Computed values

## anhydrous cadmium sulfate (space group Cmcm, #63), N incorporated on the O sublattice (2-fold site), sublattice concentration 1/24
PBE0 results
theoretical largest energy gap near the Fermi level: 3.695 eV
theoretical electronic gap between occupied and empty levels: 3.695 eV
total spin magnetic moment of the cell: 1 μB
largest local spin magnetic moment μ$_{spin}$: 0.579 μB

## Al$_6$NP$_4$As (space group Pm, #6)
HSE06 results
theoretical largest energy gap near the Fermi level: 0.931 eV
theoretical electronic gap between occupied and empty levels: 0.931 eV